First-principles data

Formula; Space group; Case; Theory; Remark; Log10 of the vacancies per host atom needed to trap half of the H (100 °C); Log10 of the vacancies per host atom needed to trap half of the H (400 °C); Log10 of the vacancies per host atom needed to trap half of the H (800 °C)
tantalum nitride (Ta₅N₆); P6₃/mcm; hydrogen trapped by the tantalum vacancy, the lowest of the inequivalent Ta sites; r2SCAN+rVV10 on rescaled r2SCAN geometries; "not checked against measurements; the real crystal is probably full of vacancies, unlike this ideal one; a site further from the vacancy may bind it more"; -2.9; -2.1; -1.8
niobium boride (NbB₂); P6/mmm; hydrogen trapped by the boron vacancy; PBEsol on rescaled r2SCAN geometries; "not checked against measurements; the real crystal is probably full of vacancies, unlike this ideal one"; -21.6; -12.3; -8.0